DFT results

At the r2SCAN meta-GGA level, TiGeO₄ in I4₁md (temperature: 300, carriers: electrons, doping: 19) shows an effective POP energy of 71 meV and a longitudinal modulus M passed to AMSET of 405 GPa.